Calculated properties

At the r2SCAN meta-GGA level, Mg3Hf2ZrN6 (space group C2/m) shows a rms displacement at 298 K (Mg, a) of 0.077 Å, a rms displacement at 298 K (Mg, b) of 0.077 Å, a rms displacement at 298 K (Mg, c) of 0.068 Å, a rms displacement at 298 K (Hf, a) of 0.051 Å, a rms displacement at 298 K (Hf, b) of 0.051 Å and a rms displacement at 298 K (Hf, c) of 0.060 Å.
At the r2SCAN meta-GGA level, Ir3Si2 (space group P-3m1) shows a rms displacement at 298 K (Ir, c) of 0.057 Å, a rms displacement at 298 K (Ir, perpendicular to c) of 0.055 Å, a rms displacement at 298 K (Si, c) of 0.069 Å and a rms displacement at 298 K (Si, perpendicular to c) of 0.062 Å.